With r2SCAN+rVV10, we obtain for a C atom (in C4H10AlO3; bonded to 2 H, C and Al) of the adsorbed product of the step O-AlEt2* + O3 → O-AlEt(OOOEt)* (earlier: AlEt3 monomer binds at O-H and loses Et as C2H6) on (101) surface of α-cristobalite SiO₂ with a single-silanol density of 4.9 nm⁻² (areal coverage of 0.61 per square nanometer) (remark: the product may have lower forms) a d_C-H of 1.10 Å, a bond distance R(C–C) of 1.54 Å, a d_C-Al of 1.94 Å and a vertical position with respect to the top non-H surface atom prior to adsorption of 2.3 Å.